Calculated properties

With rev-vdW-DF2 with spin-orbit coupling, we obtain for a bilayer of GaSe-type GaInS2 (S-In-Ga-S from the bottom) on SnS2 in AbC AccA stacking (stacking written from the bottom layer up, anion sites capitalized, lattice mismatch fully accommodated by strain) (remark: not checked against measurements) a VB maximum position w.r.t. the vacuum above the slab (at 0.28 of the Γ→K segment) of -6.246 eV, a layer 1 contribution to the VBM (layers counted from the bottom) of 20 %, a layer 2 contribution to the VBM (layers counted from the bottom) of 80 %, a M-valley conduction band edge E_c relative to the vacuum level on the upper side of -5.088 eV, a contribution of layer 1 from the bottom to the conduction band minimum of 96 % and a contribution of layer 2 from the bottom to the conduction band minimum of 4 %.

Calculations on thermal ALD of CuAl2 on Al/Cu-terminated θ-CuAl2(101) from Cu(hfac)2, then Al(CH3)3, then H2 (doses: 10 Pa for 2 s then 100 Pa for 10 s then 100 Pa for 10 s, with 5 s purges, hfac: hexafluoroacetylacetonate) with a mean-field microkinetic model on rev-vdW-DF2 (worse than guessing on published processes) (remark: this model missed its lab check; the precursor already loosens a ligand as it lands; the model has no sink for the precursor's carbon, so any that stays limits growth; saturation is unsure, as dense layers rebuild the surface; no growth of CuAl2, with solid C favoured; that may be false, as this functional puts deposition too far uphill; not yet steady) yield a net Al atom uptake per ALD cycle at 300 °C of 0.030 atoms/nm² and a net Cu atom uptake per ALD cycle at 300 °C of 0.025 atoms/nm².

With r²SCAN, we obtain for an O atom (bonded to 3 In and 1 Ga; to 2 In and 1 Ga without the defect; 2.91 Å from the defect) at an O vacancy (charge +2; the missing O was bonded to 4 In; nearest metals In at 2.0 Å, In at 2.2 Å, In at 2.3 Å, In at 2.3 Å and Ga at 3.4 Å) in amorphous In-Ga-Zn oxide (In:Ga:Zn = 10:1:1) (remark: not checked against measurements; a learned potential made the glass; without the cell's charged background, about 0.2 eV higher per unit of positive charge; with the core hole its sign may differ) an initial-state O 1s core-level binding energy shift relative to the O average in the defect-free film of -0.12 eV and an initial-state ΔBE(O 1s) vs. the same atom without the defect of 0.28 eV.

Calculations on a free-standing (-111) film of 6 cation layers cut from monoclinic (P21/c) Hf0.5Zr0.5O2 (Hf and Zr in alternate planes, with 2 H2O taken up on each face per 44 Å² cell) with r²SCAN+rVV10 (remark: not checked against measurements; sensitive to the arrangement of H) yield a percent change in the distance between cation planes 1 and 2 with respect to the bulk (counting from the side with the higher vacuum level) of 0.2 %, a percent change in the distance between cation planes 2 and 3 with respect to the bulk (counting from the side with the higher vacuum level) of 0.3 %, a percent change in the distance between cation planes 3 and 4 with respect to the bulk (counting from the side with the higher vacuum level) of 0.3 %, a percent change in the distance between cation planes 4 and 5 with respect to the bulk (counting from the side with the higher vacuum level) of 0.3 % and a percent change in the distance between cation planes 5 and 6 with respect to the bulk (counting from the side with the higher vacuum level) of 0.1 %.